With GGA-PBEsol, we obtain for rutile TiO$_2$ codoped with 1 P_Ti and 1 N_O per 16 f.u. (lowest arrangement found, stress-free, space group Cm, the ideal rutile cell's axes a ≤ b) (remark: the same calculation in r2SCAN+rVV10 missed its lab check; the rutile cell is partly reconstructed; the rutile cell can't hold a distortion that may lower it; the cell is polar, so this may be a frozen ferroelectric's response; undoped rutile TiO2 comes out much too soft) a soft phonon frequency for polarization along a of 89 cm⁻¹, a soft-mode frequency along the b axis of 89 cm⁻¹, a soft-mode frequency along the c axis of 73 cm⁻¹, a proportion of the ionic dielectric response along a arising from the soft phonon of 0.12, a soft-mode fraction of the ionic dielectric constant along b of 0.10 and a fractional soft-mode contribution to ε$_{ion}$ along c of 0.34.

Calculations on perovskite BaZrO3 with 2 Nb for Zr and 1 Ba vacancy in 8 formula units (lowest arrangement found, stress-free, space group R-3m, pseudocubic axes a ≤ b ≤ c) with r²SCAN+rVV10 (remark: this method missed its lab check) yield a soft phonon frequency for polarization along a of 82 cm⁻¹, a soft-mode frequency along the b axis of 82 cm⁻¹, a soft-mode frequency along the c axis of 82 cm⁻¹, a proportion of the ionic dielectric response along a arising from the soft phonon of 0.11, a soft-mode fraction of the ionic dielectric constant along b of 0.11 and a fractional soft-mode contribution to ε$_{ion}$ along c of 0.11.

Calculations on Hf-doped BaZrO$_3$ perovskite (2 Hf replacing Zr per 8 f.u.) (one quasi-random cell, stress-free, space group Cmcm, pseudocubic axes a ≤ b ≤ c) with DFT-LDA (remark: the same calculation in r2SCAN+rVV10 missed its lab check; its symmetry isn't settled) yield a soft phonon frequency for polarization along a of 115 cm⁻¹, a soft-mode frequency along the b axis of 107 cm⁻¹, a soft-mode frequency along the c axis of 107 cm⁻¹, a proportion of the ionic dielectric response along a arising from the soft phonon of 0.38, a soft-mode fraction of the ionic dielectric constant along b of 0.25 and a fractional soft-mode contribution to ε$_{ion}$ along c of 0.25.

With r²SCAN+rVV10, we obtain for a NaCl-type MgO–CaO superlattice with (111) orientation (2 and 2 cation planes in turn, stress-free, space group R-3m, pseudocubic axes a ≤ b ≤ c) (remark: this method missed its lab check) a soft phonon frequency for polarization along a of 302 cm⁻¹, a soft-mode frequency along the b axis of 302 cm⁻¹, a soft-mode frequency along the c axis of 302 cm⁻¹, a proportion of the ionic dielectric response along a arising from the soft phonon of 0.30, a soft-mode fraction of the ionic dielectric constant along b of 0.30 and a fractional soft-mode contribution to ε$_{ion}$ along c of 0.30.

Calculations on perovskite BaTiO$_3$ with 1 Ba replaced by Ca and 1 Ti by Hf in a supercell of 8 formula units (one quasi-random cell, stress-free, space group R3m, pseudocubic axes a ≤ b ≤ c) with r²SCAN+rVV10 (remark: this method missed its lab check; the cell is polar, so this may be a frozen ferroelectric's response) yield a soft phonon frequency for polarization along a of 75 cm⁻¹, a soft-mode frequency along the b axis of 75 cm⁻¹, a soft-mode frequency along the c axis of 75 cm⁻¹, a proportion of the ionic dielectric response along a arising from the soft phonon of 0.23, a soft-mode fraction of the ionic dielectric constant along b of 0.23 and a fractional soft-mode contribution to ε$_{ion}$ along c of 0.23.

With r²SCAN+rVV10, we obtain for SrHfO$_3$ (perovskite, 8 f.u.) with Na-for-Sr substitution (×2) and O vacancy (×1) (lowest arrangement found, stress-free, space group Pm, pseudocubic axes a ≤ b ≤ c) (remark: this method missed its lab check; its force constants are noisier than usual) a soft phonon frequency for polarization along a of 72 cm⁻¹, a soft-mode frequency along the b axis of 211 cm⁻¹, a soft-mode frequency along the c axis of 95 cm⁻¹, a proportion of the ionic dielectric response along a arising from the soft phonon of 0.12, a soft-mode fraction of the ionic dielectric constant along b of 0.10 and a fractional soft-mode contribution to ε$_{ion}$ along c of 0.12.

With DFT-LDA, we obtain for a perovskite BaTiO$_3$/BaZrO$_3$ (110) superlattice (2 and 2 cation planes in turn, stress-free, space group Pma2, pseudocubic axes a ≤ b) (remark: the same calculation in r2SCAN+rVV10 missed its lab check; the cell is polar, so this may be a frozen ferroelectric's response) a soft phonon frequency for polarization along a of 100 cm⁻¹, a soft-mode frequency along the b axis of 100 cm⁻¹, a soft-mode frequency along the c axis of 132 cm⁻¹, a proportion of the ionic dielectric response along a arising from the soft phonon of 0.14, a soft-mode fraction of the ionic dielectric constant along b of 0.14 and a fractional soft-mode contribution to ε$_{ion}$ along c of 0.35.

With GGA-PBEsol, we obtain for Zn-doped SrZrO$_3$ perovskite (1 Zn replacing Sr per 8 f.u.) (stress-free, space group Pm, pseudocubic axes a ≤ b ≤ c) (remark: the same calculation in r2SCAN+rVV10 missed its lab check; the cell is polar, so this may be a frozen ferroelectric's response; its force constants are noisier than usual) a soft phonon frequency for polarization along a of 95 cm⁻¹, a soft-mode frequency along the b axis of 194 cm⁻¹, a soft-mode frequency along the c axis of 200 cm⁻¹, a proportion of the ionic dielectric response along a arising from the soft phonon of 0.13, a soft-mode fraction of the ionic dielectric constant along b of 0.19 and a fractional soft-mode contribution to ε$_{ion}$ along c of 0.18.